1. bare α-Fe2O3(01-12), reaction Fe* + BCl3(g) → [1 B in Fe's place]* + FeCl3(g) at a top Fe atom (originally bonded to 5 O), 1.35 nm² cell: rev-vdW-DF2//r2SCAN+rVV10 (remark: not checked against measurements) ΔE of the conversion reaction -0.13 eV
2. Mg-V co-doped wurtzite AlN with 8.33% Mg and 4.17% V on the cation sites, 0 GPa, one Al42Mg4V2N48 quasirandom supercell, spatially uniform +P to −P switching through P6_3/mmc: r2SCAN+rVV10 (remark: not checked against measurements) ΔEsw (switching barrier) 176.9 meV per formula unit, end-point energy difference of the switching path (final minus initial) at fixed dopant arrangement 4.6 meV per formula unit, Ps = ΔP/2 along the c axis 131.6 μC cm⁻²
3. yttrium-doped HfO2 in the polar Pca2_1 phase, Y on 12.5% of cation sites with compensating V_O on 3.12% of O sites, (111) epitaxial film, +2% biaxial strain, alloy modeled by one Hf28Y4O62 SQS, polarization reversal of 32 formula units along the lowest path found without constraints: r²SCAN (remark: not checked against measurements) ΔEsw (switching barrier) 28.9 meV per formula unit
4. α-cristobalite SiO2(101) surface with 4.9 single silanol groups/nm², reaction Ge-O-H* + SiH3(NiPr2) → Ge-O-SiH3* + HNiPr2 (next cycle's ligand exchange; following O-H* + GeCl4 → O-GeCl3* + HCl and then O-GeCl3* + H2O → O-GeCl2(OH)* + HCl and then O-GeCl2(OH)* + H2O → O-GeCl(OH)2* + HCl and then O-GeCl(OH)2* + H2O → O-Ge(OH)3* + HCl; the grafted Ge is bonded to one O of the surface), slab area 1.63 nm² per cell: r2SCAN+rVV10 (remark: the saddle covers only a later part of the step) zero-point correction to the activation barrier (from the start of the path) 0.07 eV, ZPE contribution to the barrier height measured from the separated reactants 0.07 eV